First-principles data

PdPt4 [No. 12], +0.5% uniaxial deformation along [010]; PBEsol; electronic DOS in a window of about ±0.2 eV centered on the Fermi energy: 1.832 states/eV per atom; strain energy: 0.237 meV/atom; σ_uniaxial (tensile > 0): 0.891 GPa